DFT results

* Ti4InC2Sb in P-6m2: DFT (r2SCAN) imaginary part of the dielectric constant due to interband transitions at 3 eV 11, imaginary part of the dielectric constant due to interband transitions at 5 eV 11